DFT results

compound  symmetry  functional  arsenic 4p occupation number per atom  occupied As 4p band center relative to the valence band maximum [eV]  oxygen 2p occupation number per atom  occupied O 2p band center relative to the valence band maximum [eV]
YZnAsO  P4/nmm  r2SCAN meta-GGA  4.5  -2.74  4.9  -4.36